Calculated properties

We ran CCSD(T)//ωB97X-D3(BJ) on gaseous SiF2I2 (name: difluorodiiodosilane) (remark: not checked against measurements) and found that its AEA is 1.29 eV and its anion vertical electron detachment energy (VEDE) is 2.61 eV.